According to PBEsol on rescaled r²SCAN geometries, a free-standing [100] NW (diameter 0.83 nm) of AlIr (space group Pm-3m) (12 atoms/cell, cell formula Al6Ir6) (remark: not checked against measurements) has an excess energy over the bulk crystal (0 K) of 1.074 eV/atom and an excess energy per nominal surface area (0 K) of 2.66 J/m². According to DFT-PBEsol, a freestanding 0.78-nm-thick (100)-oriented thin film of Pt (platinum) (space group Fm-3m) (4 ML thick) (remark: not checked against measurements) has an excess energy over the bulk crystal (0 K) of 0.530 eV/atom and an excess energy per nominal surface area (0 K) of 2.21 J/m². According to PBEsol on rescaled r²SCAN geometries, a free-standing 0.73 nm thick (111) film of W (space group Im-3m) (8 atomic layers) (remark: not checked against measurements) has an excess energy over the bulk crystal (0 K) of 1.095 eV/atom and an excess energy per nominal surface area (0 K) of 4.06 J/m². At the r²SCAN on rescaled PBEsol geometries level, a free-standing [111] NW (diameter 0.64 nm) of CoAl (cobalt aluminide) (space group Pm-3m) (14 atoms/cell, cell formula Al7Co7) (remark: not checked against measurements) shows an excess energy over the bulk crystal (0 K) of 1.170 eV/atom and an excess energy per nominal surface area (0 K) of 2.67 J/m². According to DFT-r2SCAN, a free-standing 1.78 nm thick (11-20) film of Os (space group P63/mmc) (13 atomic layers) (remark: not checked against measurements; the relaxation wasn't fully converged; magnetic here, unlike the bulk, perhaps spuriously) has an excess energy over the bulk crystal (0 K) of 0.430 eV/atom and an excess energy per nominal surface area (0 K) of 4.37 J/m². At the PBEsol on rescaled r²SCAN geometries level, a freestanding 1.13-nm-thick (111)-oriented thin film of AlPt (space group P213) (16 atomic layers thick, inequivalent surfaces, Pt termination on top, cleaved 0.87 Å above the next Al plane) (remark: not checked against measurements) shows an excess energy over the bulk crystal (0 K) of 0.340 eV/atom and an excess energy per nominal surface area (0 K) of 2.12 J/m². At the PBEsol on rescaled r²SCAN geometries level, a freestanding 1.98-nm-thick (111)-oriented thin film of TiSi2 (titanium disilicide) (space group Fddd) (thickness of 32 atomic layers, both outermost layers Si, each 0.28 Å from the subsurface Si layer as cut, lattice parameters ordered a < b < c) (remark: not checked against measurements; partly reconstructed from the ideal cut) shows an excess energy over the bulk crystal (0 K, surplus atoms referred to diamond Si) of 0.177 eV/atom and an excess energy per nominal surface area (0 K, surplus atoms referred to diamond Si) of 2.03 J/m². At the PBEsol on rescaled r²SCAN geometries level, a freestanding 0.63-nm-thick (100)-oriented thin film of Mo (molybdenum) (space group Im-3m) (4 ML thick) (remark: not checked against measurements) shows an excess energy over the bulk crystal (0 K) of 1.090 eV/atom and an excess energy per nominal surface area (0 K) of 3.57 J/m². According to PBEsol on rescaled r²SCAN geometries, a freestanding 0.75-nm-thick (110)-oriented thin film of TiN (titanium nitride) (space group Fm-3m) (5 ML thick) (remark: not checked against measurements) has an excess energy over the bulk crystal (0 K) of 0.476 eV/atom and an excess energy per nominal surface area (0 K) of 3.05 J/m². At the DFT-r2SCAN level, a free-standing [001] NW (diameter 0.61 nm) of Al3Ti (titanium trialuminide) (space group I4/mmm) (D022 structure, 16 atoms per repeat, as Al12Ti4) (remark: not checked against measurements; partly reconstructed from the ideal cut; magnetic here, unlike the bulk, perhaps spuriously) shows an excess energy over the bulk crystal (0 K) of 1.217 eV/atom and an excess energy per nominal surface area (0 K) of 1.90 J/m². At the DFT-r2SCAN level, a freestanding 3.04-nm-thick (100)-oriented thin film of Cu (copper) (space group Fm-3m) (17 ML thick) (remark: not checked against measurements) shows an excess energy over the bulk crystal (0 K) of 0.080 eV/atom and an excess energy per nominal surface area (0 K) of 1.71 J/m². At the PBEsol on rescaled r²SCAN geometries level, a free-standing [111] NW (diameter 0.75 nm) of CoSi (cobalt monosilicide) (space group P213) (32 atoms/cell, cell formula Co16Si16) (remark: not checked against measurements; partly reconstructed from the ideal cut) shows an excess energy over the bulk crystal (0 K) of 1.035 eV/atom and an excess energy per nominal surface area (0 K) of 2.95 J/m².